bare Cu(111) versus AlN(0001), with NH2 on three in four of the top Al atoms and NH3 on the rest, initial uptake of tetrakis(tert-butoxo)hafnium with no inhibitor, precursor at 10 Pa / transition-state theory on r²SCAN+rVV10 (no better than guessing on published processes) (remark: this method missed its lab check on sticking probabilities; first steps on ideal surfaces, not a film's selectivity; the limits are for a further step that takes 1 s or no time; this approach missed its lab check on selectivity) / lower limit of the common logarithm of the Cu(111)-to-AlN uptake-rate ratio at 350 °C: 7.3 / upper bound on log10 of the uptake-rate ratio, Cu(111) to AlN, at 350 °C: 11.0